First-principles data

Q: What does RPBE ΔSCF on r2SCAN+rVV10 geometries give for a surface Co atom (bonded to 9 Co, and to Hf of the adsorbate; 0.2 Å below the adsorbate-free surface's top heavy atom) beside intact adsorbed HfCl4 on pristine cobalt (0001) substrate (adsorbed at a surface density of 1.19 × 10¹⁴ per cm²) (remark: its lab check passed, but had no case like this; its calibration, in a metal, may not carry over; about the mean of a spin-split line)?
A: The core-level Co 2p3/2 binding energy (from the Fermi level, calibrated to one measured line) is 778.37 eV.